[HSE06 hybrid DFT] Ba1 I6 K2 Sn1 (No. 146), Ca_K center (site 1 of 2), substitution level 1/6 (remark: doubtful: it includes the strain energy of another functional's geometry): substitution energy = 0.24 eV
[HSE06 hybrid DFT] beta-cristobalite SiO₂ (No. 122), Se_O center, substitution level 1/16: lattice constant a = 5.054 Å, lattice constant c = 7.471 Å, mean distance from the doped site to its 2 nearest neighbours = 2.235 Å, change in volume per atom = 3.360 %